First-principles data

Formula & Space group & Case & Functional & Result \\
\hline
C$_{16}$H$_{13}$F$_6$N$_5$O & P1 & - & r2SCAN+rVV10 shifted to the HSE06 gap & refractive index at long wavelengths 1.66; electronic permittivity 2.77; refractive index at 589 nm 1.69; birefringence at long wavelengths 0.163; birefringence at 589 nm 0.180; Abbe number 38 \\
LaScO3 & I4/mcm & - & r2SCAN meta-GGA & formation energy -3.78 eV/atom \\
ZnGa14Sn & P4/mmm & - & r2SCAN meta-GGA & interband ε2 (3 eV) 4.7; interband ε2 (5 eV) 0.95 \\
YRbPo$_2$ & R$\bar{3}$m & - & r2SCAN shifted to the HSE06 gap + SOC & calculated onset above band gap 0.75 eV; onset of direct absorption at 10 per μm 1.94 eV; direct absorption at 589 nm 26 per μm; efficiency of an ideal solar cell 0.5 μm thick by direct absorption 13.6 % \\
VSc$_3$O & P4/mmm & - & r2SCAN meta-GGA & bulk modulus 96 GPa \\
Gd$_2$PbSi$_2$S$_8$ & Cc & - & r2SCAN meta-GGA & volume 23.3 Å³/atom \\
Mg$_2$LaN$_2$ & P$\bar{3}$m1 & - & r2SCAN meta-GGA & plasma frequency 4.04 eV; rms Fermi velocity 5.92 ×10⁵ m/s; resistivity times mean free path 18.1 ×10⁻¹⁶ Ω m²; lowest plasma frequency 0.45 eV; highest plasma frequency 4.94 eV; resistivity times mean free path along best axis 12.1 ×10⁻¹⁶ Ω m² \\
Ga$_2$Co$_3$Tb & P6/mmm & - & r2SCAN meta-GGA & field gradient Vzz (Ga) -9.76 ×10²¹ V/m²; field gradient's asymmetry (Ga) 0.81; quadrupole coupling size (Ga) 40.4 MHz; highest NQR line (Ga) 22.3 MHz \\
Ni$_2$ScP$_2$ & I4/mmm & - & r2SCAN meta-GGA & electrons per atom (filled shells, Sc 3d) 2.0; band centre from the Fermi level (filled shells, Sc 3d) -2.97 eV; electrons per atom (filled shells, Ni 3d) 8.9; band centre from the Fermi level (filled shells, Ni 3d) -2.75 eV; electrons per atom (filled shells, P 3p) 3.8; band centre from the Fermi level (filled shells, P 3p) -5.73 eV \\
NpPm$_2$Rb$_2$S$_6$ & C2/m & - & r2SCAN+rVV10 & mean Bader basin volume (Rb) 28.8 Å³; mean Bader basin volume (Pm) 18.6 Å³; mean Bader basin volume (Np) 19.2 Å³; mean Bader basin volume (S) 34.4 Å³ \\
FrYbTe2 & R-3m & - & r2SCAN+rVV10 & calculated band gap 0.00 eV \\
MnBa$_2$Ge$_2$O$_7$ & P$\bar{4}$2$_1$m & - & r2SCAN+U & formation energy -2.51 eV/atom \\
InTl$_2$NaBr$_4$ & P2/m & - & r2SCAN+rVV10 & distance to the next valence band 2.35 eV \\
CuPt$_3$Rh$_2$ & P4/mmm & - & r2SCAN meta-GGA & electrons per atom (filled shells, Rh 4d) 8.2; band centre from the Fermi level (filled shells, Rh 4d) -2.85 eV; electrons per atom (filled shells, Pt 5d) 8.9; band centre from the Fermi level (filled shells, Pt 5d) -3.61 eV; electrons per atom (filled shells, Cu 3d) 9.7; band centre from the Fermi level (filled shells, Cu 3d) -2.46 eV \\
C$_8$H$_8$N$_4$O$_2$ & P$\bar{1}$ & - & r2SCAN + SOC & valence spin splitting 0.00 meV; valence spin splitting coefficient α 0.00 eV Å; conduction spin splitting 0.00 meV; conduction spin splitting coefficient α 0.00 eV Å \\
Al$_3$Au$_2$NiZr$_2$Sc & Amm2 & - & r2SCAN meta-GGA & electrons per atom (filled shells, Sc 3d) 1.8; band centre from the Fermi level (filled shells, Sc 3d) -2.02 eV; electrons per atom (filled shells, Zr 4d) 3.1; band centre from the Fermi level (filled shells, Zr 4d) -2.15 eV; electrons per atom (filled shells, Ni 3d) 8.8; band centre from the Fermi level (filled shells, Ni 3d) -2.35 eV \\
W4MoCr5 & P4/mmm & - & r2SCAN meta-GGA & unscreened plasma energy of free electrons 5.14 eV; least unscreened plasma energy over polarisations 4.76 eV; lowest plasmon 12.13 eV; sunlight absorbed by an opaque piece 37 %; daylight through a 10 nm film 13 %; width of hyperbolic range 0.00 eV \\
Ag$_5$TeO$_5$ & C2/m & - & r2SCAN meta-GGA & colour CIELAB (L*) 49; colour CIELAB (a*) 2; colour CIELAB (b*) 1; colour CIELAB (C*) 3 \\
ScNiLaS$_3$ & P2$_1$/m & - & r2SCAN meta-GGA & quadrupole coupling size (Ni) 1.98 MHz; highest NQR line (Ni) 1.03 MHz; field gradient Vzz (Sc) -1.62 ×10²¹ V/m²; field gradient's asymmetry (Sc) 0.57; quadrupole coupling size (Sc) 8.63 MHz; highest NQR line (Sc) 1.78 MHz \\
AuIrMg$_2$ & P4/mmm & - & r2SCAN meta-GGA & interband ε2 (3 eV) 13; interband ε2 (5 eV) 4.3 \\
CaSnH$_{12}$P$_6$O$_{12}$ & R$\bar{3}$ & tin-119 Mössbauer spectra & r2SCAN+rVV10 & isomer shift against CaSnO3 or SnO2 (Sn) -0.07 mm/s; quadrupole splitting (Sn) 0.12 mm/s; field gradient Vzz (Sn) -1.47 ×10²¹ V/m²; field gradient's asymmetry (Sn) 0.00 \\
C$_8$H$_{11}$Cl$_2$CuN$_2$ & P$\bar{1}$ & - & r2SCAN+rVV10 & formation energy -0.19 eV/atom \\
V$_2$NpTl$_3$S$_6$ & C2/m & - & HSE06 hybrid DFT & calculated least direct gap 1.10 eV \\
HfZrB4 & P6/mmm & - & r2SCAN meta-GGA & mean Bader charge (Hf) 1.71 e; mean Bader charge (Zr) 1.62 e; mean Bader charge (B) -0.83 e \\
Ba2Pt3Ga & Pmm2 & - & r2SCAN meta-GGA & mean Bader basin volume (Ba) 25.9 Å³; mean Bader basin volume (Pt) 28.5 Å³; mean Bader basin volume (Ga) 19.9 Å³ \\
Rh$_2$YCa & Fm$\bar{3}$m & - & r2SCAN meta-GGA & electrons per atom (filled shells, Y 4d) 2.0; band centre from the Fermi level (filled shells, Y 4d) -2.22 eV; electrons per atom (filled shells, Rh 4d) 8.7; band centre from the Fermi level (filled shells, Rh 4d) -1.96 eV \\
Pt$_4$Y$_3$Si$_6$ & P2$_1$/m & - & r2SCAN meta-GGA & electrons per atom (filled shells, Y 4d) 2.2; band centre from the Fermi level (filled shells, Y 4d) -3.03 eV; electrons per atom (filled shells, Pt 5d) 8.9; band centre from the Fermi level (filled shells, Pt 5d) -4.81 eV; electrons per atom (filled shells, Si 3p) 2.9; band centre from the Fermi level (filled shells, Si 3p) -4.04 eV \\
Tl$_3$Dy$_5$ & P6$_3$/mcm & - & r2SCAN meta-GGA & net moment without 4f moments 0.00 μB per formula unit \\
AuCu$_2$GeSe$_4$ & I$\bar{4}$2m & - & r2SCAN meta-GGA & absorption of a small sphere in water (400 to 700 nm) 12 μm²/μm³; absorption of a small sphere in water (700 to 1350 nm) 11 μm²/μm³ \\
AlIn$_3$Sc$_4$ & P4/mmm & - & r2SCAN meta-GGA & plasma frequency 3.48 eV; rms Fermi velocity 4.24 ×10⁵ m/s; resistivity times mean free path 18.7 ×10⁻¹⁶ Ω m²; lowest plasma frequency 3.13 eV; highest plasma frequency 3.64 eV; resistivity times mean free path along best axis 17.1 ×10⁻¹⁶ Ω m² \\
Mg3Pd12Au & P4/mmm & - & r2SCAN meta-GGA & absorption of a small sphere in water (400 to 700 nm) 19 μm²/μm³; absorption of a small sphere in water (700 to 1350 nm) 4.3 μm²/μm³ \\
TaHfN$_2$ & Pbcm & - & r2SCAN meta-GGA & unscreened plasma energy of free electrons 4.04 eV; least unscreened plasma energy over polarisations 2.11 eV; lowest plasmon 1.96 eV; width of clear window above plasmon 0.00 eV; sunlight absorbed by an opaque piece 52 %; daylight through a 10 nm film 41 % \\